compound & space group & system & method & result \\
\hline
Al2 Co3 Ti1 & Pmma, No. 51 & - & MACE-MPA-0 (machine-learned potential) & formation energy -0.6 eV atom⁻¹ \\
Hf5 N5 O2 & C2/m, No. 12 & neutral O vacancy (V_O), 36-atom supercell & DFT-r2SCAN & avg. 1NN radial relaxation around the defect (+ outward, − inward) -0.017 Å; maximum host-atom displacement Δr_max 0.100 Å \\